{"compound": "amorphous multicomponent oxide with In, Ga and Zn cations in a mole ratio of 1:1:4", "system": "O atom (neighbours Zn at 1.94 Å (which has 4 O), Zn at 1.98 Å (4 O), Zn at 2.01 Å (4 O), Zn at 2.17 Å (5 O); 2.06 Å from the defect) at an O vacancy (charge +2; the missing O was bonded to 4 Zn; nearest metals Zn at 1.9 Å, Zn at 2.0 Å, Zn at 2.2 Å, Zn at 2.5 Å and Zn at 3.4 Å)", "method": "r2SCAN with half a core hole", "remark": "such values missed their lab check; a learned potential made the glass; includes a lasting rearrangement of the glass", "O K-edge NEXAFS onset shift referenced to the same atom without the defect [eV]": -1.09, "centre-of-gravity shift of the O K-edge absorption spectrum with respect to the same atom in the defect-free cell [eV]": -0.02}
{"compound": "amorphous InGaZnO₄ quenched at 270 K/ps", "system": "O atom (neighbours Zn at 1.86 Å (which has 3 O), Ga at 1.92 Å (4 O), Zn at 2.14 Å (5 O), In at 2.27 Å (5 O); 3.47 Å from the defect) at an O vacancy (charge +2; the missing O was bonded to 1 In and 2 Zn; nearest metals Zn at 2.6 Å, Zn at 2.7 Å, In at 3.1 Å, Zn at 3.5 Å and Ga at 3.6 Å)", "method": "r2SCAN with a full core hole", "remark": "such values missed their lab check; a learned potential made the glass; includes a lasting rearrangement of the glass", "O K-edge NEXAFS onset shift referenced to the same atom without the defect [eV]": -0.03, "centre-of-gravity shift of the O K-edge absorption spectrum with respect to the same atom in the defect-free cell [eV]": 0.10}